- low-density amorphous structure of InGaZnO4 at 5.53 grams per cubic centimetre, Ga atom (neighbours O at 1.84, 1.84, 1.89, 1.98 and 2.15 Å; nearest metal Zn at 3.03 Å; 2.56 Å from the defect) at interstitial H (charge +1; as a hydroxyl; nearest metals Zn at 2.4 Å, Ga at 2.6 Å, Ga at 2.6 Å, In at 3.1 Å and Zn at 3.2 Å): HSE06 on r2SCAN geometries (remark: such values missed their lab check; a learned potential made the glass) quadrupole coupling C_Q of ⁷¹Ga -22.0 MHz, field-gradient asymmetry η 0.88